| crystal | space group | case | theory | remark | E_vac − E_VBM [eV] |
|---|---|---|---|---|---|
| orthorhombic CdZn₂Te₃ (cadmium zinc telluride) | Imm2 | (010) surface, film 13.2 angstroms in thickness | HISS | - | 6.00 |
| monoclinic LuInI₆ (lutetium indium iodide) | C2 | two-dimensional structure, number of layers: 2 | HSE06+D3 | - | 7.10 |
| tetragonal La₂PtN₂ (lanthanum platinum nitride) | I4/mmm | (110) surface, film 10.5 angstroms in thickness | TASK | - | 2.13 |
| monoclinic Rb₂Li₂PbO₄ (rubidium lithium lead oxide) | C2/m | (010) surface, film 3.4 angstroms in thickness | HISS | - | 5.05 |
| rhombohedral Ba₄N₂HBr | R3̄m | (112̄0) surface, film 4.0 angstroms in thickness | GGA-PBEsol | - | 2.27 |
| trigonal Ga₂TeSe | P3m1 | two-dimensional structure, thickness 1 layer | PBEsol+D3(BJ) | doubtful | 4.98 |
| dreyerite (BVO) | - | (100) surface, film 7.3 angstroms in thickness | GGA-PBEsol | - | 7.44 |
| tetragonal Cd₂SeTe | I4̄2d | (110) surface, film 4.4 angstroms in thickness | HSE | - | 6.08 |